Simulation summary

Within SG4, Hf5SnSe12 in #22 is found to have a ΔHf of -1.07 eV/atom.
Within DFT-HSE06, Ta2W2Cu in #139 is found to have a ΔHf of 0.08 eV/atom.
Se2F in #12 was studied in PBEsol+D3 (remark: doubtful: it includes the strain energy of another functional's geometry), where its ΔHf equals -0.57 eV/atom.
In2GeO in #166 was studied in DFT (LDA), where its ΔHf equals -0.64 eV/atom.
Within DFT-PBEsol, W3Mo2C5 in #187 is found to have a ΔHf of -0.24 eV/atom.
SnGe2SiO8 in #12 was studied in DFT (LDA) (remark: doubtful: it includes the strain energy of another functional's geometry), where its ΔHf equals -2.30 eV/atom.
MgScNi4 in #216 was studied in OFR2 (remark: doubtful: it includes the strain energy of another functional's geometry), where its ΔHf equals -0.41 eV/atom.
NbZrCN in R3m was studied in DFT-HSE06, where its ΔHf equals -1.21 eV/atom.
Within HSE06+D3(BJ), Ti3Te4S2 in P1 is found to have a ΔHf of -0.95 eV/atom.
ZnHg3S3Te in #31 was studied in DFT-r2SCAN, where its ΔHf equals -0.36 eV/atom.
Within optB88-vdW, ZnAlGaSe2STe in P1 is found to have a ΔHf of -0.80 eV/atom.
Mg4Mn4SnSi2Ge in #107 was studied in DFT-HSE06, where its ΔHf equals -0.15 eV/atom.